Calculated properties

| crystal | symmetry | case | theory | result |
|---|---|---|---|---|
| SnZnCoO4 | Imma, orthorhombic | - | DFT-PBEsol | density of states within about 0.4 eV of the Fermi level 0.463 states/eV per atom; spin polarisation near the Fermi level -83.16 %; largest spin moment on one atom 2.531 μB |
| NbPbO3 | Pm-3m, cubic | neutral niobium vacancy, 40-atom cell | DFT-PBEsol | density of states within about 0.4 eV of the Fermi level 0.256 states/eV per atom |
| Zr6FeSn2 | P-62m | - | DFT-PBEsol | density of states within about 0.4 eV of the Fermi level 1.042 states/eV per atom |
| Pt5S2Se6Te2 | P1, triclinic | - | HSEsol | density of states within about 0.4 eV of the Fermi level 0.169 states/eV per atom |